Simulation summary

formula & space group & theory & result \\
\hline
triclinic CaO₅Sn₂ & P1̄, #2 & r2SCAN & hole mass along an axis tilted 6° from [111̄] 2.6 m_e; effective mass of holes at 23° to the ac-plane normal 5.1 m_e; valence-band hole effective mass at an angle of 14° to a 8.4 m_e \\
monoclinic AcBaGaS₄ & P2₁/m, #11 & r²SCAN+rVV10 & effective mass of holes in the b direction 0.24 m_e; valence-band hole effective mass at an angle of 5° to a 3.0 m_e; effective hole mass along a direction tilted 5° from the normal to the a–b plane 6.1 m_e \\
monoclinic HfK₂PbTe₄ & P2/m, #10 & r²SCAN+rVV10 & valence-band hole effective mass at an angle of 4° to a 0.25 m_e; effective mass of holes in the b direction 0.46 m_e; effective hole mass along a direction tilted 4° from the normal to the a–b plane 2.4 m_e \\
rhombohedral GeLi₃S₈Sc₃ & R3̄m, #166 & r2SCAN & ab-plane hole mass 0.52 m_e; hole effective mass along [001] 3.6 m_e \\
monoclinic NdRb₂S₄Y & P2/m, #10 & r²SCAN+rVV10 & mh* along a 0.66 m_e; effective mass of holes in the b direction 0.67 m_e; out-of-plane hole effective mass (⊥ ab) 3.9 m_e \\
monoclinic LuO₃Ti & Cc, #9 & r²SCAN+U & effective mass of holes in the b direction 15 m_e; effective mass of holes in the [101] direction 27 m_e; hole mass along an axis tilted 7° from [101̄] 33 m_e \\
monoclinic Br₈RbTl₂U & P2/m, #10 & r²SCAN+rVV10 & out-of-plane hole effective mass (⊥ ab) 4.1 m_e; effective mass of holes in the b direction 5.6 m_e; mh* along a 8.6 m_e \\
orthorhombic MgSb₂Se₄ & Cmc2₁, #36 & r²SCAN+rVV10 & mh* along a 0.77 m_e; effective mass of holes in the b direction 1.1 m_e; hole effective mass along [001] 1.2 m_e \\